Calculated properties

| Crystal | System | Theory | Calculated Eg [eV] |
|---|---|---|---|
| orthorhombic CsPbBr3 (010) surface | 9.1 Å film | PBEsol | 3.16 |